## tetragonal Co2Fe3Pd (P4/mmm, tetragonal), (110) facet, film thickness 5.8 Å
SevenNet-0 (machine-learned potential) results
surface energy: 1.94 J/m2

## trigonal Ni2Si6Ti (P-3m1, trigonal), (10-10) facet, film thickness 12.8 Å
LDA results
remark: doubtful: it includes the strain energy of another functional's geometry
surface energy: 1.70 J/m2

## CaRuCoSi2 (I-4m2), (100) surface, 8.0 Å film
HSE results
remark: doubtful: it includes the strain energy of another functional's geometry
surface energy: 2.03 J/m2

## trigonal Ge3SeTe2 (P3m1, trigonal), (11-20) facet, film thickness 8.2 Å
LDA results
remark: doubtful: it includes the strain energy of another functional's geometry
surface energy: 0.45 J/m2

## monoclinic Ba2SnTe3 (C2/c, monoclinic), (001) facet, film thickness 13.6 Å
r²SCAN results
surface energy: 0.31 J/m2

## orthorhombic BaO3Sn2 (Imma, orthorhombic), (001) facet, film thickness 15.4 Å
LDA results
remark: doubtful: it includes the strain energy of another functional's geometry
surface energy: 0.36 J/m2

## HfAuIn (Cmcm), (001) surface, 6.8 Å film
GGA-PBEsol results
surface energy: 1.38 J/m2

## tetragonal GeSc2 (P4/nmm, tetragonal), (001) facet, film thickness 14.8 Å
r2SCAN+rVV10 results
surface energy: 1.15 J/m2

## NaPdTl2F6 (I4/mmm), (100) surface, 8.9 Å film
HSE results
remark: doubtful: it includes the strain energy of another functional's geometry
surface energy: 0.28 J/m2

## tetragonal CuGaZr4 (P4/mcc, tetragonal), (101) facet, film thickness 8.1 Å
optB88-vdW results
remark: doubtful: it includes the strain energy of another functional's geometry
surface energy: 1.80 J/m2

## ZrGe (Pnma), (110) surface, 3.4 Å film
GGA-PBEsol results
surface energy: 1.74 J/m2

## orthorhombic BeS2Zn (Pmn21, orthorhombic), (010) facet, film thickness 7.2 Å
HSE12s results
remark: doubtful: it includes the strain energy of another functional's geometry
surface energy: 0.55 J/m2